DFT results

ordered In0.875Al0.125Sb (No. 216) / r2SCAN+rVV10 / theoretical energy gap: 0.3 eV
LaY(BF4)6 (No. 148) / HSE06 / theoretical energy gap: 9.4 eV